Calculated properties

| Formula | System | Method | Remark | Passivation reaction energy (negative if exothermic) exchanging atoms with O2 molecules and N2 molecules (Fermi level at mid-gap of Al0.25Ga0.75N) [eV] |
|---|---|---|---|---|
| N dangling bond (backed by two Ga and one Al) with O in place of the N near the interface of Al2O3 on Al0.25Ga0.75N(0001) | 1.3 Å into the Al0.25Ga0.75N from interface 2, the N face, (000-1), of Al0.25Ga0.75N against Al2O3 | r2SCAN | one site in one model; not checked against measurements | -4.12 |